{"formula": "C11b MoSi2 with As substituted on Si sites at the (112)[1-10] symmetric tilt grain boundary", "case": "Γ = 1/0.82 atoms/nm²", "xc": "RPBE", "remark": "not checked against measurements", "Rice-Wang change in the work of separation per solute atom (negative if embrittling) (solute at its most stable site on either fracture surface) [eV]": -1.15}
{"formula": "IrAl (CsCl prototype), Σ3 (112)[1-10] symmetric tilt grain boundary, Co on Ir site", "case": "Γ = 1/0.88 atoms/nm²", "xc": "RPBE", "remark": "not checked against measurements", "Rice-Wang change in the work of separation per solute atom (negative if embrittling) (solute at its most stable site on either fracture surface) [eV]": 0.29}